With r2SCAN, we obtain for InRh2Fe in R-3m ((0001)-plane biaxial strain: +2%) (remark: not the ground state) a perpendicular strain ε_⊥ along the (0001) normal of -1.493 %.

Calculations on Co3HoB2 in P6/mmm (uniaxial [11-20] strain of +1.5%) with OFR2 (remark: doubtful) yield a DOS within ~0.2 eV of E_F of 0.572 states/eV per atom and a DOS spin polarization near E_F of -23.07 %.

Calculations on RbIF2 in P6_3/mmc (lattice fixed to that of CsIF2) with HSE06 (remark: without LO-TO splitting) yield a maximum zone-center phonon frequency (no LO-TO splitting) of 461 cm-1.

With PBEsol, we obtain for Ga2InBAs2P2 in Cm a G_VRH of 48.50 GPa, a Hill-averaged Young's modulus of 121.2 GPa, a maximum zone-centre phonon frequency ω_max of the modelled cell of 624.7 cm-1, an energy of mixing ΔE_mix (reference states: InGa2BAs4 and InGa2BP4, both in space group Cm) of -2.663 meV per atom, a polycrystalline Poisson's ratio ν (Hill average) of 0.249 and a Vickers hardness H_V from an empirical formula of 7.324 GPa.